Simulation summary

* NbTa₇ (I4/mmm, No. 139): r2SCAN meta-GGA N(EF) including spin-orbit coupling 1.29 per eV per atom, cohesive energy Ec including the spin-orbit interaction 7.37 eV per atom
* KAgZnCl5 (C2/c): r2SCAN+rVV10 Zn–Cl nearest-neighbor distance 2.23 Å, Ag–Cl nearest-neighbor distance 2.40 Å, K–Cl nearest-neighbor distance 3.08 Å
* Zn₃Pd₄CaSr₂ (P-4m2, No. 115): r2SCAN meta-GGA bare conduction-electron plasma energy Ep 3.80 eV, smallest principal value of unscreened ħω_p 3.63 eV, lowest volume plasmon energy Ep 6.79 eV, negative of the ratio of the real to the imaginary part of the permittivity at 633 nm 0.70, solar absorptance of an opaque sample 37 %, VLT (10 nm film) 38 %
* FrK4H5 (C2/m): HSE06 hybrid DFT computed band gap 3.72 eV